Formula; Space group; Case; Theory; Remark; Result
tetragonal Ca4PSbO; I4mm; -; GGA-PBEsol; -; "a 4.534 Å; lattice parameter c 15.89 Å; D_calc 3.346 g/cm3; avg. NN distance r_NN 2.570 Å; minimum nearest-neighbour distance 2.276 Å"
trigonal Sn2GeSeTe2; P3m1; (11-20)-oriented surface, 8.7 Å film; GGA-PBE; -; ionisation energy 4.71 eV
monoclinic Pt2HfSe6; C2/m; -; DFT-LDA; doubtful: it includes the strain energy of another functional's geometry; E_f -0.66 eV/atom
spinel In2MgO4; -; neutral hydrogen interstitial, 28-atom cell, from the pure elements; MACE-MPA-0 (machine-learned potential); -; formation enthalpy 0.61 eV
monoclinic TiZrGe2Si2; C2; copper atom occupying a silicon lattice site (14-fold site), 1 in 12; r2SCAN meta-GGA; -; ΔE_sub 1.17 eV
monoclinic Cr2Ti3N5; C2/m; (1 0 0)-oriented surface, 16.7 Å film; GGA-PBEsol; -; electron work function 4.81 eV
Si2CGe; P3m1; N substituting for C, 1 in 9; GGA-PBE; doubtful: it includes the strain energy of another functional's geometry; ΔE_sub -0.02 eV
orthorhombic Nb2RuVO8; Immm; -; r2SCAN meta-GGA; doubtful: it includes the strain energy of another functional's geometry; E_f -2.45 eV/atom